DFT results

| formula | system | method | remark | lowest segregation energy, referenced to a substitutional site in bulk NiSi2 (negative values favour segregation) [eV] |
|---|---|---|---|---|
| P_Si substitutional defect at the Σ5 (210)[001] symmetric tilt GB in NiSi2 (fluorite) | 1 solute atom per 1.30 nm² | RPBE | not checked against measurements | -0.67 |